* cubic ZrNbRu2 in Fm-3m, cubic: r2SCAN meta-GGA (remark: the magnetic order is undecided) magnetic moment 0.07 μ_B/atom
* tetragonal Nb3Se2S4 in P4_2/n, tetragonal: GGA-PBEsol mass density 5.03 g/cm^3, energy above the lowest-energy combination of other phases 235 meV/atom, N(E_F) 0.50 per eV per atom